formula, system, functional, remark, result
β-Si3N4 (0001) facet functionalized with NH2 at 6.0/nm² and NH at 6.0/nm², "N atom (in BCl2H5HfN3; bonded to 2 H and Hf) of the adsorbed product of the step Hf-N-H* + BCl3 → Hf-N-BCl2* + HCl (earlier: HfCl4 binds at N-H and loses Cl as HCl, then NH3 replaces the grafted group's Cl with NH2, releasing HCl (three times)), adsorbed at a surface density of 0.67 × 10¹⁴ per cm²", r²SCAN ΔSCF on r²SCAN+rVV10 geometries, "its lab check passed, but had no case like this; the product may have lower forms", "N 1s XPS binding energy referred to the vacuum level of the surface before adsorption and calibrated to a single measured peak 400.82 eV; N 1s chemical shift referenced to the substrate's own N 1s line 0.40 eV; N 1s CLS in the initial-state approximation, relative to the substrate peak -0.35 eV; final-state contribution to the N 1s core-level shift relative to the substrate peak 0.75 eV"
"Ru(0001)-p(2×2)-O (θ = 1/4, hcp sites)", "N atom (in C2H6N; bonded to 2 C, and to 2 Ru of the surface) of the adsorbed product of the step SiMe3(NMe2) → SiMe3* + NMe2*, adsorbed at a surface density of 0.99 × 10¹⁴ per cm²", PBEsol ΔSCF on r²SCAN+rVV10 geometries, "its lab check passed, but had no case like this; the product may have lower forms", N 1s core-electron binding energy (CEBE) from E_F on a scale anchored to one measured line 398.65 eV